Computed values

Formula & Case & Functional & Remark & Infrared intensity (per cell, field normal to the surface) [km/mol] \\
\hline
α-cristobalite SiO2(101) with 4.9 single silanols per nm² & band of the antisymmetric deformation of CH3 bonded to C (12 modes per cell) at the reacting site after the step O-H* + Hf(OiPr)4 → O-Hf(OiPr)3* + iPrOH, 1.6 nm² cell & rev-vdW-DF2 & not checked against measurements; the product may have lower forms & 16 \\